DFT results

transition-state theory on rev-vdW-DF2//r²SCAN+rVV10 predicts that the reaction O-Ni(acac)* + H2O → O-Ni(OH)* + Hacac (co-reactant's ligand exchange; following O-H* + Ni(acac)2 → O-Ni(acac)* + Hacac; the grafted Ni is bonded to one O and one OH of the surface) on silanol-terminated SiO<sub>2</sub>(101) in the α-cristobalite structure, α<sub>OH</sub> = 4.9 OH/nm² (single silanols only) (1.63 nm² surface cell) (remark: r2SCAN+rVV10 missed its lab check on barriers; the products lie above the transition state; the saddle may be that of another motion) has a log10 k<sub>ads</sub>→TS (k in s⁻¹) at 300 °C of -1.0 and a log10 k<sub>ads</sub>→TS (k in s⁻¹) at 400 °C of 1.1.
transition-state theory on rev-vdW-DF2//r²SCAN+rVV10 gives the reaction Si-H* + Al(OiPr)3 → Si-Al(OiPr)2* + iPrOH (ligand exchange on a hydrogen-ended surface) on H-saturated Si(100)-2×1 (two H per dimer, one on each Si) (1.18 nm² supercell) (remark: not checked against measurements; crowded by its periodic images; the products lie above the transition state) a log10 surface reaction rate constant (s⁻¹, from the adsorbed state, 100 °C) of 2.6, a log10 surface reaction rate constant (s⁻¹, from the adsorbed state, 200 °C) of 4.8, a log10 surface reaction rate constant (s⁻¹, from the adsorbed state, 300 °C) of 6.3 and a log10 surface reaction rate constant (s⁻¹, from the adsorbed state, 400 °C) of 7.3.